r2SCAN run on MgZrAgIn (Pmmm) finished: mean atoms-in-molecules (AIM) basin volume for Mg = 6.9 Å^3, mean atoms-in-molecules (AIM) basin volume for Zr = 18.2 Å^3, mean atoms-in-molecules (AIM) basin volume for Ag = 27.8 Å^3, mean atoms-in-molecules (AIM) basin volume for In = 29.4 Å^3
r2SCAN run on PtAg4Au3 (C2/m) (remark: metallic, and in good metals electrons carry most of the heat) finished: bulk/shear modulus ratio = 4.57, longitudinal wave velocity = 3.48 km s⁻¹, shear wave velocity = 1.43 km s⁻¹, Debye-averaged speed of sound = 1.62 km s⁻¹, Debye temperature (Θ_D) = 187 K, minimum lattice thermal conductivity κ_min = 0.53 W/m-K